Simulation summary

MoNiPt2 [I4/mmm] was studied in DFT (r2SCAN), where its platinum electric field gradient (V_zz) equals -0.53 ×10²¹ V/m² and its Pt-site field-gradient asymmetry parameter equals 0.00.
SmIrSi3 [I4mm] was studied in DFT (r2SCAN), where its iridium electric field gradient (V_zz) equals -10.1 ×10²¹ V/m², its Ir-site field-gradient asymmetry parameter equals 0.00, its modulus of the iridium nuclear quadrupole coupling e²Qq/h equals 198 MHz and its highest-frequency Ir NQR line equals 99.2 MHz.
Within r2SCAN+rVV10, HgCdPo2 [R3m] is found to have a mercury electric field gradient (V_zz) of -0.20 ×10²¹ V/m², a Hg-site field-gradient asymmetry parameter of 0.00, a modulus of the mercury nuclear quadrupole coupling e²Qq/h of 1.89 MHz and a highest-frequency Hg NQR line of 0.944 MHz.
Cu6Hg3As4S12 [R3] was studied in DFT (r2SCAN), where its mercury electric field gradient (V_zz) equals 7.05 ×10²¹ V/m², its Hg-site field-gradient asymmetry parameter equals 0.59, its modulus of the mercury nuclear quadrupole coupling e²Qq/h equals 66.0 MHz and its highest-frequency Hg NQR line equals 34.8 MHz.
Ga2PtSc4Zn [R-3m] was studied in DFT (r2SCAN), where its platinum electric field gradient (V_zz) equals 7.34 ×10²¹ V/m² and its Pt-site field-gradient asymmetry parameter equals 0.00.
Within r2SCAN+rVV10, Au2Cs3P2Rb [Pm] is found to have a gold electric field gradient (V_zz) of -60.5 ×10²¹ V/m² and an Au-site field-gradient asymmetry parameter of 0.04.
TiRh4Ir [Cmmm] was studied in DFT (r2SCAN), where its iridium electric field gradient (V_zz) equals -10.8 ×10²¹ V/m² and its Ir-site field-gradient asymmetry parameter equals 0.43.
HgP14Pb [Pnma] was studied in DFT (r2SCAN), where its mercury electric field gradient (V_zz) equals 22.1 ×10²¹ V/m², its Hg-site field-gradient asymmetry parameter equals 0.79, its modulus of the mercury nuclear quadrupole coupling e²Qq/h equals 207 MHz, its highest-frequency Hg NQR line equals 114 MHz and its Pb-site field-gradient asymmetry parameter equals 0.13.
Within DFT (r2SCAN), GePtV [P21/m] is found to have a platinum electric field gradient (V_zz) of -18.5 ×10²¹ V/m² and a Pt-site field-gradient asymmetry parameter of 0.52.
Ca2IrO6Sc [C2/m] was studied in DFT (r2SCAN), where its iridium electric field gradient (V_zz) equals 9.18 ×10²¹ V/m², its Ir-site field-gradient asymmetry parameter equals 0.12, its modulus of the iridium nuclear quadrupole coupling e²Qq/h equals 181 MHz and its highest-frequency Ir NQR line equals 90.8 MHz.
Within DFT (r2SCAN), Au2CaSi2 [I4/mmm] is found to have a gold electric field gradient (V_zz) of -6.62 ×10²¹ V/m², an Au-site field-gradient asymmetry parameter of 0.00, a modulus of the gold nuclear quadrupole coupling e²Qq/h of 87.6 MHz and a highest-frequency Au NQR line of 43.8 MHz.
Within r2SCAN+rVV10, AuCl3 [P21/c] is found to have a gold electric field gradient (V_zz) of -6.40 ×10²¹ V/m², an Au-site field-gradient asymmetry parameter of 0.90, a modulus of the gold nuclear quadrupole coupling e²Qq/h of 84.7 MHz and a highest-frequency Au NQR line of 47.7 MHz.
CaIrSn3 [I4mm] was studied in DFT (r2SCAN), where its iridium electric field gradient (V_zz) equals -0.18 ×10²¹ V/m² and its Ir-site field-gradient asymmetry parameter equals 0.00.
Li4AuI5 [R3m] was studied in r2SCAN+rVV10, where its gold electric field gradient (V_zz) equals 0.67 ×10²¹ V/m², its Au-site field-gradient asymmetry parameter equals 0.00, its modulus of the gold nuclear quadrupole coupling e²Qq/h equals 8.89 MHz and its highest-frequency Au NQR line equals 4.45 MHz.
Ca2RhIrSi2 [Ibam] was studied in DFT (r2SCAN), where its rhodium electric field gradient (V_zz) equals -1.15 ×10²¹ V/m² and its Rh-site field-gradient asymmetry parameter equals 0.57.
AuBa2HfSe5 [Cmc21] was studied in r2SCAN+rVV10, where its gold electric field gradient (V_zz) equals -26.0 ×10²¹ V/m², its Au-site field-gradient asymmetry parameter equals 0.78, its modulus of the gold nuclear quadrupole coupling e²Qq/h equals 343 MHz, its highest-frequency Au NQR line equals 188 MHz and its Hf-site field-gradient asymmetry parameter equals 0.38.